[DFT-HSE06] NaBaCeCl6 (P-31c): computed minimum direct band gap = 4.84 eV
[DFT-HSE06] orthorhombic In12Ga4Rh2O15 (Pmn21, No. 31): computed minimum direct band gap = 2.46 eV, computed band gap including spin-orbit coupling = 2.39 eV
[DFT-r2SCAN] Ba2ZnF8 (C2/m): computed minimum direct band gap = 0.85 eV
[DFT-r2SCAN] Cs2Pd(NO2)2Cl2 (P-1): computed minimum direct band gap = 2.81 eV
[DFT-HSE06] monoclinic Rb2Hf6O13 (C2/m, No. 12): computed minimum direct band gap = 6.43 eV, computed band gap including spin-orbit coupling = 6.15 eV, computed lowest direct bandgap including spin-orbit interaction = 6.42 eV
[DFT-HSE06] rhombohedral Bi6GeTe10 (R-3m, No. 166): computed minimum direct band gap = 0.92 eV, computed band gap including spin-orbit coupling = 0.00 eV
[DFT-HSE06] La2ZnCrO6 (P-1): computed minimum direct band gap = 2.51 eV
[DFT-HSE06] NaGdSe2 (R-3m): computed minimum direct band gap = 2.64 eV
[DFT-HSE06] Sr2CuO2Br2 (I4/mmm): computed minimum direct band gap = 3.36 eV
[r2SCAN+U] monoclinic Na2UPuBr8 (P2/m, No. 10): computed minimum direct band gap = 0.43 eV, computed band gap including spin-orbit coupling = 0.39 eV
[GW (G0W0@r2SCAN)] KLiTe (P4/nmm): computed minimum direct band gap = 4.30 eV, Z(VBM) = 0.79, Z(CBM) = 0.82, computed band gap including spin-orbit coupling = 4.05 eV, computed lowest direct bandgap including spin-orbit interaction = 4.05 eV
[DFT-HSE06] C4H8AgNO2S (P212121): computed minimum direct band gap = 4.94 eV, computed band gap including spin-orbit coupling = 4.86 eV